Q: What does r²SCAN+rVV10 give for a free-standing (112) film of 8 cation layers cut from tetragonal (P42/nmc) HfO2 (indexed on a 3.6 × 3.6 × 5.2 Å cell, with 1 NH3 taken up on each face per 36 Å² cell) (remark: not checked against measurements; it may have no barrier to the lower form; sensitive to the arrangement of H; only metastable)?
A: The avg. bond length of NH2 bound to 1 cation (lower-E_vac face) is 2.03 Å, the average Bader charge of NH2 bonded to 1 cation on the surface with the lower vacuum level is -0.57 e, the average bond length of 3-fold coordinated O at the surface with the lower vacuum level is 2.08 Å, the average Bader charge of O bonded to 3 cations at the surface with the lower vacuum level is -1.31 e, the avg. bond length of OH bound to 1 cation (lower-E_vac face) is 1.96 Å and the average Bader charge of OH bonded to 1 cation on the surface with the lower vacuum level is -0.65 e.